Computed values

With MACE-MPA-0 (machine-learned potential), we obtain for W substituting for Ta in TaTi3Si4 (space group Pmmm) (1 in 4) an energy of substitution of 0.7 eV.

With PET-OMat-S (machine-learned potential), we obtain for sulfur replacing arsenic (S(As)) in CdGePAs (space group R3m, no. 160) (1/7 substitution) an energy of substitution of -1.2 eV.

With MACE-MPA-0 (machine-learned potential), we obtain for lanthanum replacing bismuth (La(Bi)) (site 2 of 2) in SnBi2PbO6 (space group R3, no. 146) (1/8 substitution) an energy of substitution of -5.7 eV.

With DFT (PBEsol), we obtain for boron replacing cobalt (B(Co)) in alpha′-FeCo (1/16 substitution) (remark: doubtful) an energy of substitution of 1.1 eV.

With r2SCAN meta-GGA, we obtain for boron replacing carbon (B(C)) in Sn2CGe (space group Pmn21, no. 31) (1/8 substitution) (remark: doubtful: it includes the strain energy of another functional's geometry) an energy of substitution of -1.1 eV.

Calculations on carbon replacing boron (C(B)) in LaB6 (space group Pm-3m, no. 221) (1/24 substitution) with WC (remark: doubtful: it includes the strain energy of another functional's geometry) yield an energy of substitution of 1.3 eV.

With DFT-LDA, we obtain for fluorine replacing oxygen (F(O)) (next to 3 Mg and 3 Zn) in ZnMg2O3 (space group P-3m1, no. 164) (in-plane biaxial strain of +3%, (0001) orientation (pseudocubic {111}), 1-in-12 substitution) (remark: doubtful: it includes the strain energy of another functional's geometry) an energy of substitution of 1.4 eV.

With vdW-DF-cx, we obtain for antimony replacing tungsten (Sb(W)) (site 2 of 2) in Mo2W2S7Se (space group Cm, no. 8) (1/4 substitution) (remark: doubtful: it includes the strain energy of another functional's geometry) an energy of substitution of 5.6 eV.

Calculations on germanium replacing gallium (Ge(Ga)) in β-GaSe (space group P63/mmc, no. 194) (1/16 substitution) with PBE+D3(BJ) (remark: doubtful) yield an energy of substitution of 1.5 eV.

Calculations on a silicon substitutional (Si(C)) in cubic diamond (C) (1/54 substitution) with BLYP (remark: doubtful: it includes the strain energy of another functional's geometry) yield an energy of substitution of 3.9 eV.

Calculations on Al substituting for Fe (site 2 of 2) in Fe2S3O12 (space group R-3) (1 in 4) with DFT (PBEsol) (remark: doubtful) yield an energy of substitution of -5.1 eV.

Calculations on Sb substituting for Ge in a sheet of GeCrTe3 (1 in 6) with DFT (PBEsol) yield an energy of substitution of 0.3 eV.

With r2SCAN meta-GGA, we obtain for silver replacing zinc (Ag(Zn)) in ZnMg3O4 (space group Pm-3m, no. 221) (1/4 substitution) (remark: doubtful: it includes the strain energy of another functional's geometry) an energy of substitution of 4.0 eV.

With SevenNet-l3i5 (machine-learned potential), we obtain for lithium replacing magnesium (Li(Mg)) in MgSiN2 (space group R-3m, no. 166) (1/7 substitution) an energy of substitution of 0.8 eV.

Calculations on tin replacing indium (Sn(In)) (site 2 of 2) in In2AlScN4 (space group P2/m, no. 10) (ε_biaxial = -1%, strain plane (001) in the ordered-cell basis, doping level 1/8) with DFT (PBEsol) (remark: doubtful: it includes the strain energy of another functional's geometry) yield an energy of substitution of 0.8 eV.

With MACE-MPA-0 (machine-learned potential), we obtain for gold replacing nickel (Au(Ni)) in NiCo3Si4 (space group R3, no. 146) (1/4 substitution) an energy of substitution of 2.8 eV.